First-principles data

At the DFT-PBEsol level, Na4Ni3Pd3 (Cm) shows a mean Pd–neighbor distance (4 nearest neighbors) of 2.480 angstrom and a mean Ni–neighbor distance (4 nearest neighbors) of 2.394 angstrom.